DFT results

crystal; symmetry; system; theory; remark; result
Rb6InP3S14; C2/c, #15; phosphorus-site vacancy, site 4e at 0 0.94 0.25; r²SCAN+rVV10 with HSE06 band edges; further charges may be stable; "transition level ε(1-/0) measured from the VBM 1.85 eV; transition level ε(1-/0) measured down from the CBM 1.21 eV"
diamond cubic silicon; Fd-3m, #227; complex of gold on a lattice site and tellurium on a lattice site; HSE06; -; "total magnetisation (charge state 0) 1 Bohr magnetons; total magnetisation (charge state -1) 0 Bohr magnetons"
TiSi2O6; C2/c; interstitial O, in the growth that favours it most; r²SCAN with HSE06 band edges; further charges may be stable; "formation energy (charge +2, Fermi level at VBM) -0.07 eV; formation energy (charge +1, Fermi level at VBM) 1.57 eV; formation energy (charge 0, Fermi level at VBM) 3.15 eV; formation energy (charge -1, Fermi level at VBM) 6.56 eV; formation energy (charge -2, Fermi level at VBM) 9.59 eV"
indium niobate; C2/m, #12; indium-on-niobium antisite; r²SCAN with HSE06 band edges; further charges may be stable; "number of singly occupied orbitals in the 0 charge state 0.00; number of singly occupied orbitals in the -1 charge state 1; number of singly occupied orbitals in the -2 charge state 0.00"
α-Ta3P; -; (001) surface plane, terminated by a half layer of TaP, with 2 Ta beneath; r2SCAN; -; surface formation energy 2.7 J m⁻²
hexagonal lanthana; -; complex of a fluorine dopant on an oxygen site and an yttrium dopant on a lanthanum site; HSE06; -; "total magnetisation (charge state +1) 0 Bohr magnetons; total magnetisation (charge state -1) 0 Bohr magnetons"
URuSb2; P4/nmm, #129; (001) surface plane, terminated by a half layer of Sb, with U beneath; r2SCAN; -; magnetization integrated within the sphere around each topmost U atom 2.36 Bohr magnetons
C17H16N2; P-1, #2; silicon dopant on a nitrogen site, site 2i at 0.17 0.87 0.19, in equilibrium with the phases into which the crystal would decompose; r²SCAN+rVV10 with HSE06 band edges; -; defect formation energy at mid-gap 4.62 eV